DFT results

With r²SCAN+rVV10, we obtain for Tl2Se5 (C2/m, monoclinic) a CBM effective mass of 0.19 m0.